Simulation summary

crystal	system	theory	remark	excess stress per face along the cell's 5.08 Å edge (positive if tensile) [N/m]	excess stress per face perpendicular to the cell's 5.08 Å edge (positive if tensile) [N/m]	magnitude of the shear excess stress per face along the cell's 5.08 Å edge [N/m]
free-standing ZrO2 slab (parent phase: tetragonal P42/nmc, orientation: (001), cation layers: 6)	Miller indices referred to a 3.6 × 3.6 × 5.2 Å cell, 1 NH3 adsorbed per 26 Å² surface cell on each side	r²SCAN+rVV10	not checked against measurements; the film left that phase as it relaxed, and what it became depends on the search	-3.36	-2.33	4.25